Computed values

compound  space group  case  theory  κ_L [W/m·K]  k_L (no isotope scattering) [W/m·K]  κ_ph with boundary scattering for 100 nm grains [W/m·K]  thermal diffusivity α (lattice only) [mm²/s]  heat capacity at constant volume (C_v) [MJ/(m³ K)]  anharmonic phonon line width in % of frequency (heat-capacity-weighted average)
Na4GeO4  P-1  at 300 K  r2SCAN  3.4  3.4  2.7  1.3  2.52  3.0